Ru on W's site in free-standing monolayer 2H-WS2 by r2SCAN+rVV10 (remark: a lower bound, as the guest's own compounds aren't counted; not checked against measurements) -> formation energy of the neutral defect (W-rich, Ru from hcp Ru) 2.91 eV, formation energy of the neutral defect (S-rich, Ru from hcp Ru) 0.36 eV
S-site In in free-standing 2H-MoS2 single layer by HSE06 (remark: not checked against measurements) -> formation energy of the neutral defect relative to solid In and α-S 2.90 eV
substrate-free 1L 2H-MoTe2 containing an intralayer Ni interstitial by HSE06 (remark: a hybrid suits the metal reservoir poorly; not checked against measurements) -> formation energy of the neutral defect relative to bulk fcc Ni 0.91 eV
an adatom of S on free-standing monolayer 1T-HfS2 by rev-vdW-DF2 (remark: not checked against measurements) -> formation energy in the 0 charge state from α-S 0.82 eV, defect formation energy in the neutral charge state, Hf-rich limit 3.17 eV, defect formation energy in the neutral charge state, S-rich limit 0.82 eV